rVV10 run on trigonal W₄S₃Se₅ (space group P3m1, no. 156), under biaxial strain of +2.4% in the (0001) plane, other dimensions fixed (remark: without LO-TO splitting) finished: highest zone-center phonon frequency = 382 cm⁻¹